2H-WSe2 (P63/mmc) with Sb on 6.25% of the Se sites (2.0×10²¹ cm⁻³), bulk layered crystal, periodic array of neutral dopants, at the undoped r2SCAN+rVV10 lattice, no spin-orbit coupling by LAK on r2SCAN+rVV10 geometries (remark: not checked against measurements; the sampled k-points may miss some valleys) => Fermi energy below the valence band edge for jellium doping of the pure host to the same hole density 0.478 eV
MgCp2 adsorbed on bare θ-TaN(0001), ending in Ta, adsorbed without dissociation, 1.12/nm² by r2SCAN+rVV10 (remark: this method missed its lab check; partly dissociated, with a bond stretched by over 18%; the surface is metastable, as it has a lower form; at best metastable, as a reacted form is lower in r2SCAN+rVV10) => E_slab+ads − E_slab − E_ads,free -5.10 eV
HZO (space group Pc), (Si_Hf + Al_Hf) complex, spin-1/2 center of approximate C1 symmetry in the 0 charge state, polar o-phase, Hf and Zr ordered on alternate (001) planes by DD-PBE0 on HSE06 geometries (remark: a lower, rearranged state exists) => spin population summed over all Al atoms -0.01 electrons, spin population summed over all Hf atoms 0.00 electrons, spin population summed over all O atoms 1.02 electrons, spin population summed over all Si atoms 0.00 electrons, spin population summed over all Zr atoms -0.01 electrons
Ge(100)-(2×1), with one Cl on each dimer atom, after replacing 4.7 Cl per nm² by F, removal of one surface atom as GeF4(g), 1.28 nm² cell by r2SCAN+rVV10 (remark: not checked against measurements; an upper bound) => minimum removal energy over the sites sampled, any ligands coming from the surface 3.55 eV
clean Ir(111) single-crystal surface, ordered monolayer of the phosphonic acid C12H11O3P (R-PO(OH)2 → RPO3H* + ½ H2, R = biphenyl-4-yl), Γ = 3.93 molecules nm⁻², 2/cell by BEEF-vdW on rev-vdW-DF2 geometries (remark: not checked against measurements; a thicker slab probably binds a little more strongly) => monolayer formation energy per molecule from the uncoated substrate and the vapor (negative values favorable) -1.43 eV
quartz (silicon dioxide) (space group P3221), Ir_Si, charge -1, spin 1, about C2 symmetry, nucleus: Ir with 4 O at 1.94 to 1.95 Å, part of the defect and with the most spin by DFT-HSE06 (remark: transition-metal guests' couplings missed their lab check; much of the isotropic part may be the PAW potential's error; the PAW potential made test molecules' isotropic parts too large; the orbital term is left out, and may be large; the isotropic part lacks core polarization; in a test radical the isotropic part was over 25% off the all-electron value) => isotropic hyperfine constant a_iso of iridium-193 -68.8 MHz
F-43m phase of BAs with Zn-for-B substitution at 3.12% of the B positions (doping level 1.1×10²¹ cm⁻³), neutral dopants arranged periodically, fixed undoped r2SCAN cell, without spin-orbit interaction by TASK on r2SCAN geometries (remark: the same calculation in HSE06 missed its lab check) => calculated band-gap change ΔE_g for jellium hole doping of the pure host to the same carrier concentration 0.020 eV, optical effective mass of the undoped host with the same number of holes in a jellium background 0.312 m_0, unscreened free-carrier plasma energy of the dopant-free host under p-type jellium doping to the same carrier concentration 2.25 eV
Cl-terminated Si0.5Ge0.5(100)-(2×1) surface with one Cl per dimer atom, etch step (*GeCl)(*Si)2SiCl + Cl(g) → (*Si)2SiCl2 + *GeCl• (Cl• breaking the Si-Ge dimer bond, from the Si side), site Si initially bonded to Cl (2.05 Å), Si (2.35 Å), Si (2.36 Å) and Ge (2.47 Å), 1.22 nm² cell by r2SCAN+rVV10 (remark: one random arrangement of the alloy) => product-state length of the new Si-Cl bond 2.07 Å